Calculated properties

formula  symmetry  case  functional  remark  surface energy relative to the bulk and H2 molecules [J/m²]
SnGe  P63mc  (10-10) surface, 11.1 Å film, hydrogen-capped  DFT (PBE)  doubtful: it includes the strain energy of another functional's geometry  0.392
silicon(110) surface  Ia-3  H-passivated thin film, t = 9.4 Å  MACE-MPA-0 (machine-learned potential)  -  -0.049
ST12 germanium(001) surface  -  H-passivated thin film, t = 8.8 Å  DFT (PBE)  doubtful: it includes the strain energy of another functional's geometry  0.519
ordered Si0.5Ge0.5(100) surface  C2/m  H-passivated thin film, t = 12.8 Å  DFT (r2SCAN)  doubtful: it includes the strain energy of another functional's geometry  0.227